Calculated properties

A sheet of Sb2Te3 was studied in PBE+D3(BJ), where its electron affinity equals 4.1 eV.
ordered Hg₀.₅Zn₀.₅O [Cmmm, #65] (+3.6% uniaxial strain along [100]) was studied in GGA-PBE, where its E_strain equals 3.961 meV atom⁻¹ and its uniaxial normal stress (compression negative) equals 2.361 GPa.
AuSbPI [Pmc2₁, #26] (at 1 GPa) was studied in PBE+D3(BJ), where its lattice parameter a equals 4.114 angstrom, its length of lattice vector b equals 5.105 angstrom, its c lattice constant equals 9.130 angstrom, its volumetric mass density equals 8.254 g/cm3, its average distance from each atom to its closest neighbor equals 2.651 angstrom and its shortest bond length from Au to its first coordination sphere equals 2.487 angstrom.
FeNi₃Si₂ [P-3m1, #164] was studied in GGA-PBE, where its magnetic moment equals 0.2 μB per atom.
Within GGA-PBE, a sheet of ZnCl₂ (zinc chloride) is found to have an ionization potential (IP) of 7.9 eV.
Within LDA, Pb₄C₃Ge [P-43m, #215] is found to have a formation enthalpy of 1.3 eV per atom.
Within GGA-PBE, PrCoPd [Cmcm] is found to have a lattice parameter a of 4.227 angstrom, a length of lattice vector b of 7.294 angstrom and a c lattice constant of 8.022 angstrom.
Within GGA-PBEsol, ordered YTa₀.₅Nb₀.₅O₄ [C2, #5] (+0.75% uniaxial strain along [001]) is found to have a minimum optical phonon frequency ω_min at the Γ point (imaginary modes negative) of 122.4 cm-1.
ordered Si₀.₅Ge₀.₅ [Imm2, #44] was studied in GGA-PBEsol, where its volumetric mass density equals 3.932 g/cm3, its average distance from each atom to its closest neighbor equals 2.391 angstrom, its lattice parameter a equals 3.923 angstrom, its length of lattice vector b equals 3.925 angstrom, its c lattice constant equals 27.63 angstrom and its average of the 4 shortest interatomic distances from the Ge site equals 2.407 angstrom.
Fe2AsBr [P3m1] (at 4 GPa) was studied in rVV10, where its magnetic moment equals 0.0 μB per atom.
ordered GaP₀.₅As₀.₅ [P3m1, #156] (+2.4% biaxial strain in the (0001) plane) was studied in PBE+D3, where its minimum optical phonon frequency ω_min at the Γ point (imaginary modes negative) equals 62.48 cm-1.
Hf₂VN₃ [P2/m, #10] (+1.2% biaxial strain in the (001) plane) was studied in GGA-PBEsol, where its V/N equals 11 Å3/atom.
β-dipotassium carbonate (+1.5% uniaxial strain along [010], other dimensions held) was studied in GGA-PBE, where its computed VBM–CBM gap equals 3.7 eV.
Within GGA-PBE, Ru₃Ni₃P₄ [Pmm2, #25] (-1.6% uniaxial strain along [001]) is found to have a maximum distance from P to its first-shell neighbors of 2.607 angstrom and a mean ε_trans of 0.650 %.
wurtzite GaSb [P63mc] (+0.5% biaxial strain in the (0001) plane) was studied in PET-OMAD-S+D3(BJ) (machine-learned potential), where its minimum optical phonon frequency ω_min at the Γ point (imaginary modes negative) equals 36.74 cm-1.
Within PET-OMat-S (machine-learned potential), a sheet of ordered InTe₀.₅Se₀.₅ (-2% biaxial strain in its plane) is found to have a minimum optical phonon frequency ω_min at the Γ point (imaginary modes negative) of 24.63 cm-1.
Within r2SCAN+D3(BJ), YSc2Ga2N5 [Imm2] (+0.8% uniaxial strain along [001]) is found to have a computed VBM–CBM gap of 1.2 eV.
Within PET-OMat-S (machine-learned potential), Zr₂TaTiSi₄ [Pm, #6] (+1% uniaxial strain along [100]) is found to have an E_strain of 1.287 meV atom⁻¹ and a uniaxial normal stress (compression negative) of 2.506 GPa.
Within AM05, InGaAlSb₃ [P3m1, #156] (+0.5% biaxial strain in the (0001) plane) is found to have a V/N of 31 Å3/atom.
RuFe [Pm-3m, #221] was studied in GGA-PBE, where its formation enthalpy equals 0.2 eV per atom.
Within PBE+D3, CuAu-type LiBi (at 4 GPa) is found to have a mean magnitude of the group velocity on the Fermi surface of 14.99 10⁵ m/s.
Within GGA-PBEsol, BeSnCTe [I2₁2₁2₁, #24] (remark: doubtful) is found to have a mean density of states in a window of roughly ±0.2 eV centred on E_F of 0.187 states/eV per atom.
Be₂Ge [Fm-3m, #225] was studied in PET-OMAD-S (machine-learned potential), where its V/N equals 13 Å3/atom.
Within GGA-PBEsol, AgCo₂Ni [Pmm2, #25] (on the lattice of RhCo2Ni) is found to have a mean density of states in a window of roughly ±0.2 eV centred on E_F of 1.135 states/eV per atom, a mean magnitude of the group velocity on the Fermi surface of 2.413 10⁵ m/s, a spin polarization near the Fermi level of -70.50 % and a largest atomic spin magnetic moment of 1.807 μB.
NaBiO2 [R-3m] (+4.5% biaxial strain in the (10-10) plane) was studied in GGA-PBE, where its E_strain equals 21.58 meV atom⁻¹ and its mean in-plane normal stress in the tension-positive convention equals 4.720 GPa.
A sheet of YInTe2Cl2 was studied in GGA-PBE, where its computed VBM–CBM gap equals 1.9 eV.
TlSrHg₂ [Fm-3m, #225] (on the lattice of NaSrHg2) was studied in WC, where its mean density of states in a window of roughly ±0.2 eV centred on E_F equals 0.538 states/eV per atom and its mean magnitude of the group velocity on the Fermi surface equals 8.467 10⁵ m/s.
Li₄YVO₆ [C2, #5] was studied in GGA-PBEsol (remark: doubtful), where its electron band mass equals 1.70 m0.
Pt₆InAs [P4/mmm, #123] was studied in PET-MAD-S 1.6 (machine-learned potential), where its bulk modulus B_0 equals 187 GPa.
A sheet of SnGeSb4Te8 was studied in HSE, where its computed smallest direct gap equals 1.024 eV.
Pb₂MnHgO₄ [P4/mmm, #123] was studied in RPBE, where its largest atomic spin magnetic moment equals 2.513 μB.
Within HSEsol, sulvanite Cu3NbS4 [P-43m] (-1% uniaxial strain along [001]) is found to have a computed smallest direct gap of 3.137 eV.